{"compound": "K3Pm2TbTe6", "space_group": "C2/m", "method": "r2SCAN+rVV10 shifted to the HSE06 gap", "refractive index n for 589 nm light polarised normal to (001)": 2.60, "refractive index nb at 589 nm": 2.94, "refractive index n along [100] at λ = 589 nm": 2.95}